amorphous InGaZnO_x (In/Ga/Zn molar ratio 3/1/2), In atom (with a share of the trapped electrons; neighbours O at 2.10, 2.13 and 2.27 Å; nearest metal In at 2.98 Å; 2.0 Å from the defect) at an O vacancy holding one H (charge -1; as H on metal; the missing O was bonded to 4 In; nearest metals In at 1.9 Å, In at 2.0 Å, In at 2.3 Å, In at 2.3 Å and Ga at 3.5 Å)
functional: r2SCAN meta-GGA
remark: not checked against measurements; a learned potential made the glass; metals trap two of the electrons, and in HSE06 such forms are almost never as stable as charge +1; without the cell's charged background, about 0.2 eV higher per unit of positive charge; with the core hole its sign may differ
initial-state In 1s core-level binding energy shift relative to the In average in the defect-free film: 0.46 eV
In 1s BE shift (initial state only, same atom, defective minus pristine): 0.05 eV

amorphous In-Zn oxide (In:Zn = 1:1), In atom (bonded to 6 O; 3.28 Å from the defect) at interstitial H (charge -1; as H on metal; nearest metals Zn at 1.7 Å, In at 1.9 Å, Zn at 2.5 Å, Zn at 3.2 Å and In at 3.3 Å)
functional: r2SCAN meta-GGA
remark: not checked against measurements; a learned potential made the glass; usually not the lowest form at this charge; without the cell's charged background, about 0.2 eV higher per unit of positive charge; with the core hole its sign may differ
initial-state In 1s core-level binding energy shift relative to the In average in the defect-free film: -0.20 eV
In 1s BE shift (initial state only, same atom, defective minus pristine): -0.10 eV

amorphous InGaZnO4 of low density (5.24 g/cm³), In atom (bonded to 5 O and 1 H; to 6 O without the defect; 2.25 Å from the defect) at an O vacancy holding two H (charge 0; as two H on metals; the missing O was bonded to 2 In and 1 Ga; nearest metals Ga at 1.8 Å, In at 2.3 Å, In at 2.4 Å, Ga at 3.2 Å and Ga at 3.4 Å)
functional: r2SCAN meta-GGA
remark: not checked against measurements; a learned potential made the glass; with the core hole its sign may differ
initial-state In 1s core-level binding energy shift relative to the In average in the defect-free film: 0.35 eV
In 1s BE shift (initial state only, same atom, defective minus pristine): 0.58 eV

amorphous InGaZnO_x (In/Ga/Zn molar ratio 3/1/1), In atom (bonded to 6 O; 3.78 Å from the defect) at interstitial H (charge -1; as H on metal; nearest metals In at 1.8 Å, Ga at 1.8 Å, In at 3.1 Å, Ga at 3.1 Å and In at 3.4 Å)
functional: r2SCAN meta-GGA
remark: not checked against measurements; a learned potential made the glass; usually not the lowest form at this charge; without the cell's charged background, about 0.2 eV higher per unit of positive charge; with the core hole its sign may differ
initial-state In 1s core-level binding energy shift relative to the In average in the defect-free film: -0.05 eV
In 1s BE shift (initial state only, same atom, defective minus pristine): -0.24 eV

In₂O₃ (amorphous), In atom (bonded to 6 O; 3.68 Å from the defect) at interstitial H (charge -1; as H on metal; nearest metals In at 1.9 Å, In at 2.0 Å, In at 2.9 Å, In at 3.1 Å and In at 3.1 Å)
functional: r2SCAN meta-GGA
remark: not checked against measurements; a learned potential made the glass; usually not the lowest form at this charge; without the cell's charged background, about 0.2 eV higher per unit of positive charge; with the core hole its sign may differ
initial-state In 1s core-level binding energy shift relative to the In average in the defect-free film: -0.16 eV
In 1s BE shift (initial state only, same atom, defective minus pristine): 0.01 eV

amorphous InGaZnO_x (In/Ga/Zn molar ratio 5/1/3), In atom (bonded to 5 O; 3.46 Å from the defect) at an O vacancy holding two H (charge 0; as two H on metals; the missing O was bonded to 3 In and 1 Zn; nearest metals In at 2.0 Å, In at 2.5 Å, Zn at 2.5 Å, In at 2.7 Å and In at 2.8 Å)
functional: r2SCAN meta-GGA
remark: not checked against measurements; a learned potential made the glass; includes a lasting rearrangement of the glass; with the core hole its sign may differ
initial-state In 1s core-level binding energy shift relative to the In average in the defect-free film: -0.28 eV
In 1s BE shift (initial state only, same atom, defective minus pristine): 0.09 eV

amorphous InGaZnO_x (In/Ga/Zn molar ratio 2/1/1), In atom (bonded to 6 O; 2.69 Å from the defect) at interstitial H (charge -1; as a hydroxyl; nearest metals Zn at 2.3 Å, In at 2.6 Å, In at 2.7 Å, In at 3.0 Å and In at 3.0 Å)
functional: r2SCAN meta-GGA
remark: not checked against measurements; a learned potential made the glass; it may ionize in a larger cell; metals trap two of the electrons, and in HSE06 such forms are almost never as stable as charge +1; without the cell's charged background, about 0.2 eV higher per unit of positive charge; with the core hole its sign may differ
initial-state In 1s core-level binding energy shift relative to the In average in the defect-free film: 0.09 eV
In 1s BE shift (initial state only, same atom, defective minus pristine): -0.05 eV

amorphous In-Ga oxide (In:Ga = 1:1), In atom (with a share of the trapped electrons; neighbours O at 2.06, 2.11 and 2.17 Å; nearest metal In at 2.70 Å; 5.11 Å from the defect) at interstitial H (charge -1; as a hydroxyl; nearest metals In at 2.6 Å, In at 2.7 Å, Ga at 2.8 Å, In at 2.8 Å and In at 3.0 Å)
functional: r2SCAN meta-GGA
remark: not checked against measurements; a learned potential made the glass; the structure isn't a minimum in HSE06; metals trap two of the electrons, and in HSE06 such forms are almost never as stable as charge +1; includes a lasting rearrangement of the glass; without the cell's charged background, about 0.2 eV higher per unit of positive charge; with the core hole its sign may differ
initial-state In 1s core-level binding energy shift relative to the In average in the defect-free film: -0.50 eV
In 1s BE shift (initial state only, same atom, defective minus pristine): -0.01 eV